Simulation summary

| compound | symmetry | method | mean distance d_avg of the 6 nearest atoms from the Lu site [angstrom] |
|---|---|---|---|
| Cu2LaLuO4 | C2/m, #12 | DFT-PBE | 2.258 |
| Lu2NbO8Ta | P2, #3 | DFT-PBEsol | 2.277 |